According to transition-state theory on HSE06-D3(BJ)//r2SCAN+rVV10 with a CCSD(T) cluster correction, the reaction Ge-O-H* + TiCl4 → Ge-O-TiCl3* + HCl (next cycle's ligand exchange; following O-H* + GeCl4 → O-GeCl3* + HCl and then O-GeCl3* + H2O → O-GeCl2(OH)* + HCl and then O-GeCl2(OH)* + H2O → O-GeCl(OH)2* + HCl and then O-GeCl(OH)2* + H2O → O-Ge(OH)3* + HCl; the grafted Ge is bonded to one O of the surface) on α-cristobalite SiO2(101) with a single-silanol surface concentration of 4.9 × 10¹⁴ cm⁻² (computational cell spanning 1.63 nm^2) (remark: r2SCAN+rVV10 missed its lab check on barriers) has a log10 of the rate of crossing the barrier in s⁻¹ (from the gas at 1 Torr, per free site, 100 °C) of 2.4, a log10 of the rate of crossing the barrier in s⁻¹ (from the gas at 1 Torr, per free site, 200 °C) of 2.3, a log10 of the rate of crossing the barrier in s⁻¹ (from the gas at 1 Torr, per free site, 300 °C) of 2.2, a log10 of the rate of crossing the barrier in s⁻¹ (from the gas at 1 Torr, per free site, 400 °C) of 2.1, a log10 of the rate constant of crossing the barrier in s⁻¹ (from the adsorbed state, 100 °C) of 3.5 and a log10 of the rate constant of crossing the barrier in s⁻¹ (from the adsorbed state, 200 °C) of 5.5.